First-principles data

Within HSEsol, a neutral Mg monovacancy in monoclinic In4La3Mg2 (space group C2/m, monoclinic) (supercell of 36 atoms) is found to have a density of states within about 0.4 eV of the Fermi level of 0.509 states/eV per atom. A neutral S monovacancy (next to 2 Mo and 1 W) in monoclinic MoSTe3W (space group Pm, monoclinic) (supercell of 24 atoms) was studied in r²SCAN+SOC, where its density of states within about 0.4 eV of the Fermi level equals 0.345 states/eV per atom. Within r2SCAN, N-site O (site 4 of 5) in monoclinic ordered Ta0.2Nb0.8N (space group Cm, monoclinic) (10% O-doped) is found to have a density of states within about 0.4 eV of the Fermi level of 0.148 states/eV per atom. orthorhombic RuSiTi (space group Pnma, orthorhombic) was studied in MS1, where its density of states within about 0.4 eV of the Fermi level equals 0.406 states/eV per atom. Within PBEsol, a neutral Ir monovacancy in tetragonal In5Ir (space group I4/mcm, tetragonal) (supercell of 24 atoms) is found to have a density of states within about 0.4 eV of the Fermi level of 0.379 states/eV per atom. Rh-site Ag in tetragonal HfNi2Rh (space group P4/mmm, tetragonal) (site fraction 1/8) was studied in r2SCAN, where its density of states within about 0.4 eV of the Fermi level equals 0.532 states/eV per atom, its spin polarisation near the Fermi level equals -39.17 % and its largest spin moment on one atom equals 0.237 μB. Within rVV10, Te substituting for Se (site 3 of 4) in TaMo3S4Se4 (space group P1) (1 in 8) is found to have a density of states within about 0.4 eV of the Fermi level of 0.339 states/eV per atom. Within BEEF-vdW, Si-site Ni (site 2 of 2) in tetragonal Si3Y (space group I4/mmm, tetragonal) (site fraction 1/24) is found to have a density of states within about 0.4 eV of the Fermi level of 0.366 states/eV per atom. Se-site Te in tetragonal CLa5Se4 (space group I4, tetragonal) (site fraction 1/12) was studied in v2-sregTM, where its density of states within about 0.4 eV of the Fermi level equals 0.476 states/eV per atom. Within HSE06, a neutral Sc vacancy in ScTaRuIr (space group F-43m) (32-atom cell) is found to have a density of states within about 0.4 eV of the Fermi level of 0.584 states/eV per atom. monoclinic In2SbSe (space group C2/m, monoclinic) was studied in LDA, where its density of states within about 0.4 eV of the Fermi level equals 0.321 states/eV per atom. Within SCAN+rVV10, Hg substituting for Zn in Mg3Pt4Zn (space group C2/m) (1 in 4) is found to have a density of states within about 0.4 eV of the Fermi level of 0.241 states/eV per atom.